Na2CrO4 in R-3 (-1% biaxial strain in the (0001) plane) was studied in MS2, where its calculated VBM–CBM gap equals 3.15 eV. Cd2PbS3 in P-3m1 was studied in SCAN, where its hole effective mass mh* harmonically averaged over directions equals 0.536 m_0.